DFT results

When Ru(EtCp)(dmpd) adsorbed on Ru(10-15) precovered with 1.2 (EtCp) per nm² (1.69 nm² cell, dmpd: 2,4-dimethylpentadienyl) is calculated with RPBE//rev-vdW-DF2 (remark: the same calculation in rev-vdW-DF2 missed its lab check on clean surfaces), the Ead (negative = bound) is -0.70 eV and the ΔΔE_ads vs. clean surface (positive = weaker binding) is 0.84 eV.
We ran rev-vdW-DF2 on CH₃OH* on Rh(211) at an EtCp precoverage of 1.7 nm⁻² (surface cell area 1.78 nm²) (remark: this method missed its lab check on clean surfaces) and found that its Ead (negative = bound) is -0.76 eV.